{"formula": "tetragonal AgCoTi4 (101)", "sg": "P4/mmm", "case": "11.3 Å slab", "xc": "r2SCAN", "net moment [μB per atom]": 0.3}
{"formula": "rhombohedral GdKTe2", "sg": "R-3m", "case": "point defect V_Gd (q = 0), 28 atoms per supercell", "xc": "DD-r2SCANH", "net spin moment of the cell [μB]": 39, "largest spin moment on one atom [μB]": 7.092}
{"formula": "tetragonal RhIrBaSi2 (100)", "sg": "I-4m2", "case": "6.1 Å slab", "xc": "WC", "work function [eV]": 3.5}
{"formula": "monoclinic Ti3Nb2C5 (110)", "sg": "C2/m", "case": "8.7 Å slab", "xc": "r2SCAN", "mean distance to the nearest neighbour [Å]": 2.040, "distance between the film's outermost nuclei [Å]": 7.904, "shortest distance between two atoms [Å]": 1.921}
{"formula": "Ta3AgAu", "sg": "I4mm", "xc": "vdW-DF3-opt1", "density of states within about 0.4 eV of the Fermi level [states/eV per atom]": 0.594, "energy of mixing from Ta3Ag2 and Ta3Au2 in the I4/mmm structure [meV/atom]": -5.582}
{"formula": "PtAcI", "case": "point defect V_Pt (q = 0) in a sheet, relative to the pure elements, supercell of 24 atoms", "xc": "HSE06", "remark": "doubtful: it includes the strain energy of another functional's geometry", "defect formation energy [eV]": 1.6}
{"formula": "rhombohedral AlBAs2 (11-20)", "sg": "R3m", "case": "3.7 Å slab", "xc": "optB88-vdW", "remark": "doubtful: it includes the strain energy of another functional's geometry", "surface energy [J/m²]": 0.6}
{"formula": "cubic CoRuY2 (110)", "sg": "Fm-3m", "case": "14.1 Å slab", "xc": "PBEsol", "density of states within about 0.2 eV of the Fermi level [states/eV per atom]": 0.949}
{"formula": "cubic Sc3ZrN4", "sg": "Pm-3m", "xc": "rVV10", "density of states within about 0.4 eV of the Fermi level [states/eV per atom]": 0.154}
{"formula": "Mg2Hf2Ti", "sg": "I4/mmm", "case": "Cu substituting for Mg, 1 in 10", "xc": "HSE06", "density of states within about 0.4 eV of the Fermi level [states/eV per atom]": 0.618}
{"formula": "triclinic Pd2SeTeS2", "sg": "P1", "xc": "rVV10", "energy of formation [eV per atom]": -0.3}
{"formula": "tetragonal Co3Fe5", "sg": "P4/mmm", "xc": "PBEsol+DMFT", "largest lasting moment of a d shell in the paramagnet [μB]": 2.265, "largest instantaneous moment of a d shell [μB]": 2.592}